Simulation summary

DFT-HSE06 predicts that CsMgBi [Pnma] has a theoretical min. direct gap of 0.62 eV. DFT-r2SCAN gives WSi [No. 129] a formation energy from the elements of -0.2 eV atom⁻¹. DFT-r2SCAN predicts that the (114) surface of Ru2TaSn [I4/mmm] has a surface energy γ of 2.0 J m-2. DFT-r2SCAN predicts that TlBa2F7 [No. 19] has a ρ of 6.19 g/cm³, a signed distance to the hull of all other phases (positive above) of -28 meV per atom and a cohesive energy per atom of 4.60 eV atom⁻¹.